formula & theory & remark & result \\
\hline
film of BaTiO$_{3}$(11$\bar{2}$0) [R3m] on SnO$_{2}$(100) [P4$_{2}$/mnm] & r2SCAN+rVV10 & - & work of separation 1.50 J/m²; shortest distance across 2.01 Å; interface dipole -1.79 eV \\
P-3m1 Mg3Sb2(0001) on P-3m1 HfSe2(0001) & r2SCAN+rVV10 & - & work of separation 0.688 J/m²; shortest distance across 2.74 Å; interface dipole -2.06 eV \\
film of ScGe$_{2}$(010) [Cmcm] on Sr$_{3}$Ti$_{2}$O$_{7}$(001) [I4/mmm] & r2SCAN+rVV10 & this method failed a lab check: work of separation & work of separation 2.30 J/m² \\
film of NbGe$_{2}$(0001) [P6$_{2}$22] on Sr$_{3}$V$_{2}$O$_{8}$(0001) [R$\bar{3}$m] & r2SCAN+rVV10 & this method failed a lab check: work of separation & work of separation 0.844 J/m² \\